Calculated properties

crystal	system	functional	remark	ΔG at 25 °C from the lower to the upper of the two points defining the ωB97M-V barrier [kJ mol⁻¹]
Si–N bond cleavage in Si(OH)₃-NHCH₃ (a cluster model of SiCN) by HF together with H₃O⁺ in aqueous solution	3 further explicit waters, etchant at 1 mol/L, its parts already together, associative path	B3LYP-D4/C-PCM	this method missed its lab check; ωB97M-V's Si-N barriers are far below those from measured etch rates	31.7